Computed values

* In2TeMoO8 (Cmmm), (010) surface plane, film 10.4 angstroms in thickness: r²SCAN (remark: doubtful: the cell's symmetry or starting geometry may have kept it from a lower structure) shortest distance between two atoms 1.859 Å
* PtAg (Pmmn): rMS-RPBEl density of states within about 0.2 eV of the Fermi level 0.459 states/eV per atom, mean Fermi velocity 7.073 10⁵ m/s
* RbKCaH4 (I4mm): r²SCAN (remark: doubtful) hole mass (harmonic mean over directions) 2.136 m_e
* Co3PtAl4 (P4/mmm), Zn substituting for Al, 1 in 16: PBEsol density of states within about 0.4 eV of the Fermi level 0.480 states/eV per atom
* LaPtPdGa2 (P4/nmm), (100) surface plane, film 4.3 angstroms in thickness: mBEEF (remark: doubtful) density of states within about 0.2 eV of the Fermi level 0.583 states/eV per atom
* V5W4Ru (P4/mmm): PBEsol (remark: without LO-TO splitting) top optical phonon 328 cm⁻¹
* CdZn2SeTe2 (Cm), P replacing Te (next to 2 Cd and 2 Zn), 1 in every 12 substituted: HSE06 theoretical widest gap near the Fermi level 1.561 eV, theoretical gap between filled and empty levels 0.000 eV
* ZrTi6Sn4 (C2/m), Al replacing Sn (12-fold site), 1 in every 12 substituted: r²SCAN lattice constant a 9.854 Å, lattice constant b 5.686 Å, lattice constant c 8.196 Å, mean distance from the doped site to its 12 nearest neighbours 3.056 Å, change in volume per atom -0.633 %
* RuIr5 (Cmmm), (100) surface, 7.6 Å film: rMS-RPBEl density of states within about 0.2 eV of the Fermi level 1.340 states/eV per atom
* ZnRhF6 (R-3), Mo replacing Rh, 1 in every 4 substituted: r2SCAN+rVV10 net spin moment of the cell 2.969 μB, largest spin moment on one atom 0.641 μB
* Ba2Au2Sn (Immm), (100) surface plane, film 9.5 angstroms in thickness: HSE06 work function 2.8 eV
* Li2PbF6 (P-31m), (11-20) surface, 10.1 Å film: HISS theoretical band gap 3.1 eV